* YAgCuIn in F-43m, (110) surface, 7.1 Å film: HSE06 hybrid DFT calculated VBM–CBM gap 0.00 eV
* Sr8Sn6SiGe in Fmm2, No. 42: MACE-MPA-0 (machine-learned potential) Hill-averaged shear modulus GH 21.24 GPa, VRH-averaged elastic modulus E 52.90 GPa, highest zone-center phonon frequency of the computed cell 203.3 cm^-1, mixing energy relative to Sr4Sn3Si and Sr4Sn3Ge in the Pmm2 structure -0.883 meV atom⁻¹, Voigt-Reuss-Hill Poisson ratio ν_VRH 0.245, longitudinal sound velocity vl (polycrystalline) 3.657 km/s
* SrMg5Te5Se in Cm: r2SCAN meta-GGA heat of formation -1.19 eV per atom
* AgTeF6(001) slab in Fm-3m, No. 225, 8.6 Å film: DFT (PBEsol) E_vac − EF 6.78 eV
* HfZrMoIr in F-43m, neutral Hf-on-Ir antisite, 32-atom cell, from the pure elements: MACE-MPA-0 (machine-learned potential) formation enthalpy 3.33 eV
* SrRhSn in P4/nmm, No. 129: r2SCAN+SOC calculated VBM–CBM gap 0.00 eV
* Ca3PdZn8 in C2/m, (100) surface, 13.1 Å film: r2SCAN+D3(BJ)-ATM average DOS within approximately ±0.2 eV of the Fermi level 0.399 states/eV per atom
* Zr2TiS6 in P-3m1, No. 164: HSE06+D3(BJ) calculated width of the largest electronic gap close to EF 1.173 eV, calculated E_LUMO − E_HOMO 1.173 eV
* Mg4AgIn5 in P4/mmm, No. 123: PET-MAD-S 1.6 (machine-learned potential) bulk modulus 48 GPa
* TiV2C(010) slab in Cmcm, No. 63, 8.6 Å film: r2SCAN meta-GGA E_vac − EF 3.92 eV
* Ti4FeRh(110) slab in P4/mmm, No. 123, 8.5 Å film: r2SCAN+rVV10 average DOS within approximately ±0.2 eV of the Fermi level 0.982 states/eV per atom
* CoNi2Cu3Al6 in Cmmm, No. 65, gold replacing nickel (Au_Ni), 1 in 4: DFT (PBEsol) average DOS within approximately ±0.4 eV of the Fermi level 0.298 states/eV per atom, spin polarisation in the vicinity of the Fermi level -5.02 %
* Ba3As in R-3m: r2SCAN meta-GGA calculated VBM–CBM gap 0.00 eV
* ordered HgSe0.5Te0.5 in I-42d, No. 122, sulfur replacing tellurium (S_Te), 1 in 8: DFT (PBEsol) ΔE_sub 0.06 eV
* Ti5MoC6 in C2/m, (010) surface, 13.7 Å film: DFT (PBEsol) calculated VBM–CBM gap 0.00 eV
* LaY4Au5(110) slab in P4/mmm, No. 123, 7.5 Å film: PET-OMat-S (machine-learned potential) surface energy σ 0.84 J/m²
* Sr4CaBi2O2 in P4/mmm, No. 123: DFT-LDA calculated VBM–CBM gap 0.64 eV
* Mg2CdZnTe4 in Amm2, neutral Te vacancy (next to 1 Cd, 2 Mg and 1 Zn), 48-atom cell: HSE06 hybrid DFT average outward displacement of the defect's nearest neighbors -0.246 Å, maximum host-atom displacement Δr_max 1.098 Å
* CuCd2InS4(100) slab in I-42m, No. 121, 8.5 Å film: r2SCAN meta-GGA average nearest-neighbor distance ⟨dNN⟩ 2.390 Å, slab thickness between the outermost nuclei 8.345 Å, minimum distance between any two atoms 2.134 Å
* MnV2ZrO6 in R3, No. 146, neutral hydrogen interstitial (H_i), 40-atom cell, from the pure elements: r2SCAN+rVV10 (remark: doubtful: it includes the strain energy of another functional's geometry) formation enthalpy 0.84 eV
* Y3NiIn3Si2 in P31m, No. 157, neutral yttrium vacancy (V_Y), 27-atom cell, from the pure elements: r2SCAN meta-GGA formation enthalpy 2.77 eV
* Y2PdAs2 in P63mc, No. 186: r2SCAN meta-GGA heat of formation -1.51 eV per atom
* FeZnSn2O6 in R3, No. 146, gallium replacing iron (Ga_Fe), 1 in 4: r2SCAN meta-GGA (remark: doubtful: the cells may differ in a second way, such as a distortion that only some of them made, so their differences needn't come from the stated change) a-axis length 5.328 Å, unit-cell parameter c 14.07 Å, change in average atomic volume -0.015 %
* CaLaZn in I4mm, No. 107: HSE06 hybrid DFT (remark: doubtful: it includes the strain energy of another functional's geometry) heat of formation -0.17 eV per atom
* YbCeSe3(100) slab in Cmcm, No. 63, 4.0 Å film: BEEF-vdW (remark: 4f levels left out) electron affinity 5.57 eV
* Y2Ge3N4O3 in P-421m, (100) surface, 11.7 Å film: OFR2 electron affinity 3.01 eV
* Ta4AuC2As in P-6m2, No. 187: DFT (PBEsol) average DOS within approximately ±0.4 eV of the Fermi level 0.368 states/eV per atom
* Pb3O4 in P42/mbc, Nb substituting for Pb (6-fold site), 1 in 12: r2SCAN meta-GGA a-axis length 8.883 Å, unit-cell parameter c 6.648 Å, average distance from the impurity site to the 6 nearest atoms 2.009 Å, change in average atomic volume -0.188 %
* HfZrIn2N4 in Imma, No. 74: HSE06 hybrid DFT (remark: doubtful: it includes the strain energy of another functional's geometry) mixing energy relative to HfInN2 and ZrInN2 in the P4/nmm structure -2.415 meV atom⁻¹
* HfW4O12 in I4/mmm, No. 139, niobium replacing tungsten (Nb_W), 1 in 16: HSE06 hybrid DFT ΔE_sub -2.75 eV
* Mg3Cd3S2Se4 in Cm, Sb substituting for Se (site 2 of 4), 1 in 12: HSE12 (remark: doubtful) calculated width of the largest electronic gap close to EF 1.106 eV
* ZrP2O6F2 in P-3, No. 147, neutral phosphorus vacancy (V_P), 33-atom cell, from the pure elements: rev-vdW-DF2 formation enthalpy 16.17 eV